First-principles data

[hybrid DFT (HSE06)] NbCo4Al5 (space group P4/mmm): single-crystal elastic constant C33 = 308.1 GPa, single-crystal elastic constant C44 = 158.0 GPa, Poisson's ratio (Voigt–Reuss–Hill average) = 0.216, longitudinal wave velocity of the polycrystalline aggregate = 7.628 km s⁻¹, v_t (polycrystal) = 4.592 km s⁻¹, Debye temperature Θ_D from the average sound velocity = 657.8 K